DFT results

Calculations on neutral antisite S on the Sb sublattice (site 2 of 2) in a sheet of Sb2S3 (30-atom cell, S-rich) with PET-OMat-S (machine-learned potential) yield a defect formation energy of 1.21 eV.
With HSE06, we obtain for the Rh2ZnGe (110) surface in #123 (8.5 Å film) (remark: doubtful) a near-Fermi-level density of states (DOS, window half-width ≈ 0.2 eV) of 0.311 states/eV per atom.
With HISS, we obtain for the FeCoSi (10-10) surface in #189 (10.1 Å film) a calculated band gap of 0.00 eV.
Calculations on Ba2N6BrCl in #6 with r2SCAN yield a formation energy of -1.06 eV per atom.
With PBEsol+DMFT, we obtain for CoPtZn2 in #225 a calculated band gap of 0.00 eV.
With PET-OMAD-S (machine-learned potential), we obtain for Ag2CdSiSeTe3 in #1 a Debye temperature (elastic) of 169.6 K.
Calculations on RhPt2Cu2Ni3 in #12 with LDA yield a near-Fermi-level density of states (DOS, window half-width ≈ 0.4 eV) of 1.437 states/eV per atom.
With r2SCAN+rVV10, we obtain for neutral antisite In on the Se sublattice (site 1 of 4) in InGaSe2 in #187 (48-atom cell) a calculated ε(lowest unoccupied) − ε(highest occupied) of 0.000 eV.